At the PBEsol level, NbIr3 (Pm-3m) shows a density of states within about 0.2 eV of the Fermi energy of 0.386 states/eV per atom, a ⟨vF⟩ of 6.099 10⁵ m/s, a Hill shear modulus of 223.8 GPa, a VRH-averaged elastic modulus E of 553.2 GPa, an elastic modulus C11 of 574.1 GPa and an elastic modulus C12 of 236.5 GPa. According to LDA, Ta2MoOs (Fm-3m) has a density of states within about 0.2 eV of the Fermi energy of 0.286 states/eV per atom and a ⟨vF⟩ of 5.170 10⁵ m/s. At the r2SCAN+rVV10 level, MoRu2Al (Fm-3m) shows a density of states within about 0.2 eV of the Fermi energy of 0.893 states/eV per atom, a ⟨vF⟩ of 2.567 10⁵ m/s, a Hill shear modulus of 101.3 GPa, a VRH-averaged elastic modulus E of 270.0 GPa, an elastic modulus C11 of 366.6 GPa and an elastic modulus C12 of 218.3 GPa. According to PBE, L12 Pd3Au (Pm-3m) has a density of states within about 0.2 eV of the Fermi energy of 1.290 states/eV per atom, a ⟨vF⟩ of 2.844 10⁵ m/s, a Hill shear modulus of 46.57 GPa, a VRH-averaged elastic modulus E of 127.5 GPa, an elastic modulus C11 of 196.7 GPa and an elastic modulus C12 of 144.3 GPa. At the PW91 level, CoNiSi4 (P4/mmm) (-2.25% uniaxial strain along [100]) shows a density of states within about 0.2 eV of the Fermi energy of 0.200 states/eV per atom. At the PBE level, PtCuGa (F-43m) shows a density of states within about 0.2 eV of the Fermi energy of 0.404 states/eV per atom and a ⟨vF⟩ of 9.374 10⁵ m/s. At the PBEsol level, KSnS2 (R-3m) shows a density of states within about 0.2 eV of the Fermi energy of 0.749 states/eV per atom and a ⟨vF⟩ of 2.532 10⁵ m/s. At the r²SCAN level, Ag2InSn (P3m1) (biaxially strained by -0.8% in the (0001) plane) (remark: doubtful) shows a density of states within about 0.2 eV of the Fermi energy of 0.347 states/eV per atom. According to PBEsol, Ta4Cr2N3 (C2/m) has a density of states within about 0.2 eV of the Fermi energy of 0.629 states/eV per atom, a DOS spin polarization near EF of 9.29 % and a largest local magnetic moment (spin contribution) of 0.871 μB. According to PBE, YHf2Nb (Pmm2) has a density of states within about 0.2 eV of the Fermi energy of 1.016 states/eV per atom and a ⟨vF⟩ of 2.694 10⁵ m/s. According to PBEsol, Ru3Ir (Pmm2) (-1.5% biaxial strain in the (010) plane) has a density of states within about 0.2 eV of the Fermi energy of 0.782 states/eV per atom, a ⟨vF⟩ of 6.031 10⁵ m/s, an E(ε) − E(0) of 15.70 meV atom⁻¹ and a ⟨σ∥⟩ (tension positive) of -12.69 GPa. At the PBEsol level, Mg3NiC4 (Immm) shows a density of states within about 0.2 eV of the Fermi energy of 0.334 states/eV per atom. At the PBE level, ordered Ba0.5Sr0.5Cd2Sb2 (P2/m) shows a density of states within about 0.2 eV of the Fermi energy of 0.036 states/eV per atom, a Hill shear modulus of 17.26 GPa and a VRH-averaged elastic modulus E of 44.70 GPa. According to PBEsol, Zr4Al3 (P6/mmm) has a density of states within about 0.2 eV of the Fermi energy of 0.526 states/eV per atom. At the PBEsol level, PdNi3Ge4 (Pm) (-1.5% uniaxial strain along [001]) shows a density of states within about 0.2 eV of the Fermi energy of 0.284 states/eV per atom, an E(ε) − E(0) of 1.320 meV atom⁻¹ and a uniaxial stress (tension positive) of -1.918 GPa. According to PBEsol, BaCd2Sb2 (P-3m1) (remark: doubtful) has a density of states within about 0.2 eV of the Fermi energy of 0.034 states/eV per atom.